First-principles data

We ran r2SCAN on ThPd2B2C (space group I4/mmm, tetragonal) and found that its heat of formation is -0.55 eV per atom. We ran PBEsol on ScRh3B2 (scandium rhodium boride) (space group P-62m, hexagonal) and found that its mean atomic volume is 12.4 Å³ per atom. When CsVF6 (cesium vanadium fluoride) (space group R-3m, rhombohedral) is calculated with HSE06, the calculated energy gap is 5.03 eV. We ran r2SCAN on W3Re2B4C3 (space group P3m1, trigonal) and found that its mean atomic volume is 9.8 Å³ per atom.